Calculated properties

At the HSE06 ΔSCF on r2SCAN+rVV10 geometries level, an F atom (bonded to C, and to Hf of the surface) of intact adsorbed hexafluoroacetylacetone (enol) on hydroxylated m-HfO2(001) at a bridging OH coverage of 7.6 nm⁻² (surface concentration Γ = 0.95 nm⁻²) (remark: its lab check passed, but had no case like this; at best metastable, as a reacted form is lower) shows a F 1s core ionization energy (relative to the vacuum level of the surface with no adsorbate, calibrated using one experimental peak) of 693.61 eV.